Simulation summary

| Compound | System | Functional | Remark | Result |
|---|---|---|---|---|
| C–H bond cleavage in adsorbed cyclopentadienyl to give cyclo[CCHCHCHCH]* + H* on Al/Rh-terminated RhAl(110) | - | rev-vdW-DF2 | this method missed its lab check | barrier height from the adsorbed reactant to the transition state 0.97 eV |
| reaction chd* → cyclo[CH2CHCHCHCHCH]* + H* on Ru/Si-terminated CsCl-type RuSi(110) | chd: 1,3-cyclohexadiene | RPBE//rev-vdW-DF2 | - | barrier height from the adsorbed reactant to the transition state 0.97 eV; energy of the activated complex relative to the reactant in the gas phase 0.92 eV |
| loss of H from the side group of cyclo[C(C(CH)(CH3))CHCHC(CH3)CHCH]* to the surface, giving cyclo[C(C(C)(CH3))CHCHC(CH3)CHCH]* + H*, on Ru(0001) | - | r2SCAN+rVV10//rev-vdW-DF2 | the same calculation in rev-vdW-DF2 missed its lab check | barrier height from the adsorbed reactant to the transition state 0.36 eV |
| splitting of SiH2OH* into SiH2* and OH* on the tetragonal WSi2(112) surface with silicon as the outermost layer | - | rev-vdW-DF2 | this method missed its lab check | barrier height from the adsorbed reactant to the transition state 0.07 eV |